Ti₂NiO₅ in #15 | r²SCAN | maximum on-site magnetic moment: 1.63 μ_B | volume magnetization μ0M: 0.00 T | min(E_non-FM) − EFM: -4 meV per magnetic atom
Mn₂BaOTe₂ in #59 | r²SCAN+rVV10 | maximum on-site magnetic moment: 3.66 μ_B | volume magnetization μ0M: 0.00 T | min(E_non-FM) − EFM: -196 meV per magnetic atom
Cs2PaUO6 in Fm-3m | r²SCAN (remark: the magnetic order is undecided) | maximum on-site magnetic moment: 0.93 μ_B | volume magnetization μ0M: 0.07 T | min(E_non-FM) − EFM: 0.0 meV per magnetic atom
TbZrSe2 in R-3m | r²SCAN (remark: 4f moments left out) | maximum on-site magnetic moment: 0.43 μ_B | volume magnetization μ0M: 0.00 T | absolute DOS spin polarization at EF: 0.00 % | min(E_non-FM) − EFM: -6 meV per magnetic atom